Relaxed structures from a DFT study of Pt(MeCp)Me3 adsorbed on Si0.5Ge0.5(100), with OH on each dimer's Si and H on its Ge, on alternate sides of the row

They can include metastable forms and reference structures, such as a clean host or a free molecule. Learned potentials proposed many of the starting structures, and made any amorphous part.

A slab (C9Ge28H40O4PtSi28), relaxed in r2SCAN+rVV10 with the first 32 atoms held:
110
Lattice="11.0667 0 0 0 11.0667 0 0 0 32" pbc="T T F"
H 3.598 0.842 5.015
H 9.121 0.841 5.006
H 4.704 1.916 5.021
H 10.257 1.954 5.036
H 0.807 3.582 5.037
H 6.372 3.599 5.017
H 1.93 4.685 5.029
H 7.483 4.721 5.046
H 9.133 6.326 5.044
H 3.584 6.371 5
H 4.724 7.489 5.036
H 10.237 7.505 5.044
H 0.831 9.102 5.049
H 6.342 9.119 5.042
H 1.928 10.234 5.017
H 7.467 10.225 5.018
Ge 2.767 0 5.959
Ge 8.3 0 5.959
Si 0 2.767 5.959
Ge 5.533 2.767 5.959
Ge 2.767 5.533 5.959
Si 8.3 5.533 5.959
Si 0 8.3 5.959
Si 5.533 8.3 5.959
Si 1.383 1.383 7.343
Ge 6.917 1.383 7.343
Si 4.15 4.15 7.343
Ge 9.683 4.15 7.343
Si 1.383 6.917 7.343
Si 6.917 6.917 7.343
Ge 4.15 9.683 7.343
Ge 9.683 9.683 7.343
Si 2.723 2.809 8.673
Si 0.049 5.516 8.701
Ge 5.54 5.527 8.723
Ge 2.755 8.276 8.743
Si 8.255 8.305 8.686
Si 5.544 11.052 8.714
Ge 0 0.043 8.762
Ge 8.334 2.739 8.788
Ge 4.116 1.392 9.989
Ge 9.659 6.901 9.984
Si 1.367 4.131 10.13
Si 6.938 4.156 10.071
Si 1.397 9.699 10.06
Si 9.718 1.399 10.229
Ge 4.167 6.914 10.216
Ge 6.902 9.67 10.161
Ge 5.536 2.772 11.384
Si 8.29 5.538 11.367
Ge 11.044 8.325 11.365
Si 2.767 11.062 11.359
Si 0.041 2.769 11.574
Ge 2.733 5.489 11.609
Si 5.539 8.305 11.629
Ge 8.332 11.062 11.626
Si 1.451 1.296 12.822
Si 6.986 6.842 12.836
Si 4.091 9.774 12.826
Ge 6.837 1.427 12.948
Ge 9.646 4.228 12.865
Ge 1.284 6.975 12.917
Si 9.758 9.613 12.906
Ge 4.218 4.08 12.963
Si 5.012 0.441 14.131
Ge 3.259 2.169 14.15
Si 6.067 5.075 14.115
Si 10.531 6.04 14.149
Ge 8.796 7.781 14.116
Ge 2.244 8.894 14.074
Si 0.471 10.607 14.07
Ge 7.784 3.318 14.161
H 2.638 8.561 15.523
H 2.823 2.518 15.586
H 8.182 2.986 15.608
H 8.364 8.142 15.552
O 11.044 11.01 15.598
O 5.615 5.511 15.652
O 10.883 5.531 15.689
O 5.497 11.05 15.65
H 6.219 6.077 16.142
H 0.651 0.29 16.192
H 4.82 8.19 16.206
H 0.181 6.191 16.287
H 4.797 10.785 16.257
H 2.807 6.346 16.388
H 2.692 10.849 16.498
H 1.119 8.429 17.187
C 4.752 8.111 17.28
H 3.645 5.15 17.356
C 3.103 6.097 17.408
C 2.796 11.046 17.572
H 3.604 0.698 17.733
H 1.875 0.442 17.936
H 2.209 5.944 18.015
C 3.973 7.156 17.992
H 6.155 9.713 17.994
C 1.196 8.829 18.202
C 5.464 8.919 18.232
H 0.545 9.699 18.279
Pt 3.175 9.278 18.568
H 0.874 8.08 18.928
C 4.184 7.389 19.389
C 5.119 8.464 19.525
H 1.484 10.689 20.066
H 3.753 6.812 20.193
C 2.495 10.313 20.216
H 3.164 0.086 20.412
H 5.478 8.875 20.456
H 2.499 9.635 21.071

A slab (C9Ge28H40O4PtSi28), relaxed in r2SCAN+rVV10 with the first 32 atoms held:
110
Lattice="11.0667 0 0 0 11.0667 0 0 0 32" pbc="T T F"
H 3.598 0.842 5.015
H 9.121 0.841 5.006
H 4.704 1.916 5.021
H 10.257 1.954 5.036
H 0.807 3.582 5.037
H 6.372 3.599 5.017
H 1.93 4.685 5.029
H 7.483 4.721 5.046
H 9.133 6.326 5.044
H 3.584 6.371 5
H 4.724 7.489 5.036
H 10.237 7.505 5.044
H 0.831 9.102 5.049
H 6.342 9.119 5.042
H 1.928 10.234 5.017
H 7.467 10.225 5.018
Ge 2.767 0 5.959
Ge 8.3 0 5.959
Si 0 2.767 5.959
Ge 5.533 2.767 5.959
Ge 2.767 5.533 5.959
Si 8.3 5.533 5.959
Si 0 8.3 5.959
Si 5.533 8.3 5.959
Si 1.383 1.383 7.343
Ge 6.917 1.383 7.343
Si 4.15 4.15 7.343
Ge 9.683 4.15 7.343
Si 1.383 6.917 7.343
Si 6.917 6.917 7.343
Ge 4.15 9.683 7.343
Ge 9.683 9.683 7.343
Si 2.722 2.809 8.676
Si 0.047 5.516 8.703
Ge 5.536 5.53 8.721
Ge 2.755 8.276 8.74
Si 8.257 8.305 8.69
Si 5.546 11.05 8.714
Ge 0.003 0.04 8.762
Ge 8.335 2.738 8.784
Ge 4.115 1.387 9.988
Ge 9.665 6.904 9.992
Si 1.364 4.132 10.134
Si 6.936 4.157 10.059
Si 1.402 9.696 10.061
Si 9.72 1.398 10.224
Ge 4.159 6.913 10.216
Ge 6.903 9.672 10.165
Ge 5.534 2.777 11.372
Si 8.28 5.537 11.358
Ge 11.062 8.319 11.376
Si 2.77 11.056 11.364
Ge 8.34 -0.001 11.625
Si 0.038 2.764 11.576
Ge 2.725 5.492 11.617
Si 5.532 8.305 11.625
Si 1.461 1.297 12.824
Si 6.974 6.839 12.826
Si 4.08 9.76 12.838
Ge 6.83 1.43 12.934
Ge 9.634 4.228 12.854
Si 9.777 9.622 12.902
Ge 4.215 4.078 12.954
Ge 1.288 6.975 12.952
Si 5.007 0.426 14.119
Si 6.064 5.073 14.118
Si 10.507 6.034 14.148
Ge 8.787 7.79 14.081
Ge 2.253 8.888 14.131
Si 0.49 10.627 14.087
Ge 3.268 2.167 14.153
Ge 7.776 3.321 14.163
H 8.355 8.171 15.507
O 0.111 0.159 15.582
H 2.841 2.512 15.588
H 8.172 2.987 15.613
H 2.681 8.539 15.57
O 5.404 10.916 15.628
O 5.751 5.478 15.702
O 10.794 5.5 15.69
H 5.095 6.168 15.84
H 5.904 0.445 16.193
H 10.654 10.666 16.165
H 10.95 6.191 16.345
H 10.846 8.282 16.371
H 8.19 6.058 16.774
H 6.382 8.161 16.873
H 8.721 9.903 16.953
C 0.106 8.281 17.418
H 0.813 7.46 17.581
H 0.653 9.207 17.6
C 8.262 6.321 17.817
C 6.229 7.94 17.93
H 5.317 7.342 18.024
C 9.05 9.971 17.995
H 9.882 10.673 18.081
H 9.984 5.078 18.535
C 7.384 7.198 18.509
H 6.056 8.881 18.452
H 8.225 10.355 18.599
Pt 9.544 8.088 18.671
C 9.204 5.79 18.759
H 0.096 9.959 19.671
C 7.795 7.23 19.88
C 8.909 6.343 20.027
C 10.751 9.027 20.057
H 0.506 8.36 20.322
H 7.312 7.787 20.669
H 9.445 6.15 20.944
H 10.155 9.243 20.945
